DFT results

I₆KNa₂Sc in R3; r2SCAN+rVV10; ⟨q_Bader⟩(K): 0.82 e; ⟨q_Bader⟩(Na): 0.87 e; ⟨q_Bader⟩(Sc): 1.83 e; ⟨q_Bader⟩(I): -0.73 e
Br₆NiRbTl in P312; r2SCAN+U+rVV10; principal component of the electric field gradient at the nickel site: 0.29 ×10²¹ V/m²; (Vxx − Vyy)/Vzz at the Ni site: 0.00; absolute value of eQV_zz/h at the nickel nucleus: 1.15 MHz; highest zero-field quadrupole resonance frequency of the Ni nuclei: 0.573 MHz; principal component of the electric field gradient at the bromine site: -25.3 ×10²¹ V/m²; (Vxx − Vyy)/Vzz at the Br site: 0.75
AgNSc₃ in I4/mcm; r2SCAN meta-GGA; imaginary part of the interband dielectric function at 0.5 eV: 18; imaginary part of the interband dielectric function at 0.75 eV: 11; imaginary part of the interband dielectric function at 1 eV: 17; imaginary part of the interband dielectric function at 1.25 eV: 14; imaginary part of the interband dielectric function at 1.5 eV: 14; imaginary part of the interband dielectric function at 2 eV: 13
Cs2RbGdF6 in P21/c; r2SCAN meta-GGA; calculated minimum vertical gap between the valence and conduction bands: 6.35 eV
Sr2Zn6Sn3 in P-62m, 119Sn Mössbauer spectrum; r2SCAN meta-GGA; Sn Mössbauer shift δ (w.r.t. CaSnO₃ or SnO₂): 1.80 mm/s; quadrupolar splitting for Sn: 0.45 mm/s; principal component of the electric field gradient at the tin site: -5.36 ×10²¹ V/m²; (Vxx − Vyy)/Vzz at the Sn site: 0.25
Tl2PbCu2Br6 in C2/m; r2SCAN+rVV10; principal component of the electric field gradient at the thallium site: -4.93 ×10²¹ V/m²; (Vxx − Vyy)/Vzz at the Tl site: 0.04; principal component of the electric field gradient at the lead site: -7.44 ×10²¹ V/m²; (Vxx − Vyy)/Vzz at the Pb site: 0.47; principal component of the electric field gradient at the copper site: 9.84 ×10²¹ V/m²; (Vxx − Vyy)/Vzz at the Cu site: 0.05
InNpO4(OH)2 in P-1; HSE06 hybrid DFT; calculated minimum vertical gap between the valence and conduction bands: 3.13 eV; calculated Eg (with SOC): 2.87 eV; calculated lowest direct energy gap with spin–orbit effects: 2.87 eV
MgZr5In4 in P4/mmm; r2SCAN meta-GGA; real part ε1 of the complex permittivity for 633 nm light: 2.9; imaginary part of the dielectric function at 633 nm: 16
AgCl₆ReTl in P3̄1c; r2SCAN+rVV10; CBM effective mass: 4.70 mₑ
AlPd₈Te₂ in C2/m; r2SCAN meta-GGA; free-carrier plasma energy without interband screening: 3.64 eV; minimum Drude plasma frequency over polarization directions: 3.14 eV; localised surface plasmon Q factor (−ε1/ε2) for 633 nm light: 0.18; solar absorptance of an opaque sample: 41 %; T_vis of a 10 nm film: 28 %; width of the hyperbolic region: 0.00 eV
CsMn(CO3)2 in P-1; HSE06 hybrid DFT; largest sphere-integrated Mn moment magnitude: 3.39 μB
BaCaGa4O8 in P-31m; r2SCAN shifted to the HSE06 gap; refractive index in the long-wavelength limit: 1.79; optical dielectric constant: 3.19; n at 589 nm: 1.81; long-wavelength birefringence: 0.020; birefringence value (Δn) at λ = 589 nm: 0.022; reciprocal dispersive power: 42
C₈H₁₈N₃S₃V in P2₁; HSE06 hybrid DFT; calculated minimum vertical gap between the valence and conduction bands: 3.18 eV; calculated Eg (with SOC): 3.17 eV
Mn₃Pt₄Zn in Pmmm; r2SCAN with spin–orbit coupling; MAE density: 1.21 MJ/m³; MAE: 0.29 meV per magnetic atom; anisotropy field: 6.3 T; dimensionless magnetic hardness (κ): 2.58; BH_max limit: 45 kJ/m³; spin magnetization: 0.48 T
half-Heusler lithium zinc antimonide; r2SCAN meta-GGA; bulk modulus divided by modulus of rigidity: 1.50; longitudinal wave velocity: 4.21 km s⁻¹; transverse sound velocity: 2.50 km s⁻¹; mean sound velocity vm: 2.77 km s⁻¹; ΘD: 298 K; minimum lattice contribution to the thermal conductivity: 0.67 W/m·K
C₁₃H₁₅NO in P1̄; r2SCAN with spin–orbit coupling; spin splitting of the valence band: 0.00 meV; linear spin-splitting coefficient for holes: 0.00 eV Å; spin splitting ΔCB: 0.00 meV; CB spin-splitting coefficient α: 0.00 eV Å